Computed values

compound  space group  functional  result
NiAsTe4  P2/m, no. 10  r2SCAN+rVV10  average atomic basin volume of nickel from Bader analysis 12.4 Å3; average atomic basin volume of arsenic from Bader analysis 19.3 Å3; average atomic basin volume of tellurium from Bader analysis 31.1 Å3
La4Bi2S9  Pnma, no. 62  r2SCAN+rVV10  average atomic basin volume of lanthanum from Bader analysis 20.8 Å3; average atomic basin volume of bismuth from Bader analysis 21.6 Å3; average atomic basin volume of sulfur from Bader analysis 27.0 Å3
FeV2Se5  Cmcm  r2SCAN+rVV10  average atomic basin volume of iron from Bader analysis 11.7 Å3; average atomic basin volume of vanadium from Bader analysis 9.9 Å3; average atomic basin volume of selenium from Bader analysis 27.4 Å3
C32H36FeN4  P-1, no. 2  r2SCAN+rVV10  average atomic basin volume of nitrogen from Bader analysis 12.6 Å3; average atomic basin volume of hydrogen from Bader analysis 6.8 Å3; average atomic basin volume of iron from Bader analysis 11.9 Å3; average atomic basin volume of carbon from Bader analysis 9.3 Å3
RbNp2Cl8  P-1, no. 2  r2SCAN+U  average atomic basin volume of rubidium from Bader analysis 27.5 Å3; average atomic basin volume of neptunium from Bader analysis 19.0 Å3; average atomic basin volume of chlorine from Bader analysis 28.4 Å3
K3SbSeS3  R3c, no. 161  r2SCAN+rVV10  average atomic basin volume of potassium from Bader analysis 21.7 Å3; average atomic basin volume of antimony from Bader analysis 19.5 Å3; average atomic basin volume of selenium from Bader analysis 40.1 Å3; average atomic basin volume of sulfur from Bader analysis 36.3 Å3
Sc3FeRu4  P4/mmm, no. 123  r2SCAN  average atomic basin volume of scandium from Bader analysis 9.8 Å3; average atomic basin volume of iron from Bader analysis 11.1 Å3; average atomic basin volume of ruthenium from Bader analysis 20.8 Å3
YCo4Si  P-6m2  r2SCAN  average atomic basin volume of yttrium from Bader analysis 14.3 Å3; average atomic basin volume of cobalt from Bader analysis 13.5 Å3; average atomic basin volume of silicon from Bader analysis 14.4 Å3